First-principles data

formula & symmetry & system & theory & remark & result \\
\hline
SiO₂ (amorphous, Si:OH = 6:1, model formula Si₃₆O₇₅H₆) & - & reaction Si-OH + HBr → Si-Br + H2O of one molecule with one Si-OH bond, scissile bond 1.61 Å, one site picked for a low-lying TS, Si reaction center bound to 4 O, departing O bound to 1 H and 1 Si at 125° from the scissile bond & r2SCAN+rVV10 & the glass is a bond-switching model; the highest of 2 saddles & zero-point energy (ZPE) contribution to the transition state energy, referenced to the isolated molecule and the empty glass 0.16 eV \\
reaction Rh(acac)(CO)₂* → Rh(acac)(CO)* + CO* on Rh(211) precovered with 7.9 NH per nm² & - & 1.78 nm² cell, acac: acetylacetonate & harmonic transition-state theory on optB88-vdW//rev-vdW-DF2 & the same calculation in rev-vdW-DF2 missed its lab check on clean surfaces' barriers; the barrier may be too high, as the path starts above the reactants' lowest state; the layer rearranges into a higher form than its reference, and a lower one may exist; may be too fast, as any rise to the separated fragments isn't counted & 200 °C forward rate constant, log10(k/s⁻¹) 8.5; 300 °C forward rate constant, log10(k/s⁻¹) 9.4; 400 °C forward rate constant, log10(k/s⁻¹) 9.9; log10 of the reactive uptake coefficient at 300 °C, excluding site blocking by the layer 0.0 \\
O/Ir(111) at θ = 1/4 ML, fcc hollow sites, (2×2) & - & band of the skeletal bend at CH bonded to two C and Ru (mixed with the antisymmetric Ru-C stretch of CH bonded to two C and Ru; 2 modes per cell) at the reacting site after the step RuCp2 → Ru(C5H5)* + C5H5*, 1.0 nm² per periodic cell & DFT-PBEsol & not checked against measurements; the product may have lower forms & surface-normal component of the infrared intensity per cell 0.3 km/mol \\
a shorted capacitor of polar (Pca21) Hf0.5Zr0.5O2 (001) between Ti-ended TiN(111) electrodes & - & 8 cation planes thick, ordered alloy, rock-salt TiN strained to fit the film, abrupt single-domain model, polarization counted from cubic fluorite, with 1/2 O removed and 1/2 F added for each outermost cation at its top interface, polarized toward the top interface, planes counted from the interface that the polarization points away from & r2SCAN+rVV10 & not checked against measurements & polar cation–anion offset (out of plane, cation plane no. 2) 0.27 Å; polar cation–anion offset (out of plane, cation plane no. 3) 0.28 Å; polar cation–anion offset (out of plane, cation plane no. 4) 0.28 Å; polar cation–anion offset (out of plane, cation plane no. 5) 0.28 Å; polar cation–anion offset (out of plane, cation plane no. 6) 0.28 Å; polar cation–anion offset (out of plane, cation plane no. 7) 0.27 Å \\
RuSi & Pm-3m & added Os atom, having taken the site of one Ru, which it pushed off & DFT-r2SCAN & - & Bader charge on Os -1.03 e; magnetic moment on the Os atom 0 μ_B; relaxation volume ΔV_rel 28.0 Å³; minimum Os-Si distance 2.55 Å; minimum Os-Ru distance 2.93 Å \\
gaseous Ru(C2H5)(OH)(CO)2 & - & - & ωB97X-D3(BJ) & - & electric dipole magnitude 1.57 D \\
low-density amorphous InGaZnO₄ (5.24 g/cm³) & - & Ga atom (bonded to 4 O; 3.49 Å from the defect) at an O vacancy holding two H (charge 0; as two H on metals; the missing O was bonded to 1 In, 1 Ga and 1 Zn; nearest metals Ga at 1.7 Å, Zn at 2.0 Å, In at 2.6 Å, Zn at 3.0 Å and In at 3.6 Å) & DFT-r2SCAN & such values missed their lab check; a learned potential made the glass; includes a lasting rearrangement of the glass & ⁷¹Ga NMR quadrupolar coupling parameter C_Q 6.6 MHz; asymmetry parameter of the nuclear quadrupole interaction 0.43 \\
Ru & Fm-3m & in tension along [211], other stresses relaxed & DFT-r2SCAN & past the first instability in r2SCAN & separation of the neighboring ruthenium atoms pulled apart most under tensile loading to 20% strain 3.064 Å; separation of the neighboring ruthenium atoms pulled apart most under tensile loading to 21.2% strain 3.090 Å; separation of the neighboring ruthenium atoms pulled apart most under tensile loading to 22.5% strain 3.115 Å \\